First-principles data

We ran DFT (r2SCAN) on TbIr2P(001) surface (space group P2_1/c) and found that its specific surface energy is 1.8 J/m2.

When NaBa3Ge4(001) surface (space group Pmmn) is calculated with DFT (r2SCAN), the specific surface energy is 0.3 J/m2.

When Tl2ThTe3(0001) surface (space group P6_3/mcm) (another cut) is calculated with r²SCAN+rVV10 (remark: may be polar), the specific surface energy is 0.6 J/m2.

When GaZr4P2Te4(100) surface (space group Pmma) is calculated with DFT (r2SCAN), the specific surface energy is 0.1 J/m2.